BiPt7 (Fm-3m, cubic) was studied in r2SCAN meta-GGA, where its n(Pt 5d) per atom summed over filled states equals 9.0, its occupied Pt 5d band center relative to the Fermi level equals -3.22 eV, its n(Bi 6s) per atom summed over filled states equals 1.8, its occupied Bi 6s band center relative to the Fermi level equals -11.48 eV, its n(Bi 6p) per atom summed over filled states equals 2.8 and its occupied Bi 6p band center relative to the Fermi level equals -6.02 eV.

ordered Sn0.8Ge0.2Se (I4, tetragonal) was studied in r2SCAN+rVV10, where its n(Se 4p) per atom summed over filled states equals 4.5 and its occupied Se 4p band centre relative to the VBM equals -3.50 eV.